First-principles data

Calculations on RuO2 in P42/mnm with PET-OMAD-S (machine-learned potential) yield a c44 of 103.3 GPa and a VRH Poisson's ratio of 0.344.